{"formula": "GaSb-I", "xc": "HSEsol", "enthalpy of formation [eV atom⁻¹]": -0.2, "observed": "formation enthalpy -43.9 kJ/mol (zincblende, 300 K)"}
{"formula": "CrLi4SbO6", "sg": "C2", "case": "temperature: 300, mass of: Li, mass: 2.0", "xc": "Boltzmann equation in r²SCAN+U, with Li's mass set to 2", "remark": "without scattering by spins", "orientation-averaged phonon thermal conductivity at 300 K from the Boltzmann transport equation using r²SCAN+U and a modified mass for one element [W/m·K]": 6.87, "κL along the highest-κL direction with one element's mass modified (BTE, r²SCAN+U, 300 K) [W/m·K]": 8.08, "lattice thermal conductivity along the least conductive direction at 300 K (BTE, r2SCAN+U, atomic mass of one element modified) [W/m·K]": 4.51, "lattice thermal conductivity anisotropy ratio κ_max/κ_min at 300 K (BTE, r2SCAN+U, one element's mass changed)": 1.79, "directionally averaged lattice thermal conductivity of the isotopically pure crystal at 300 K from the Boltzmann transport equation using r²SCAN+U, with an altered atomic mass for one element [W/m·K]": 6.89, "lattice thermal conductivity along the a axis at 300 K from the Boltzmann transport equation using r²SCAN+U, with the mass of one element altered [W/m·K]": 8.05}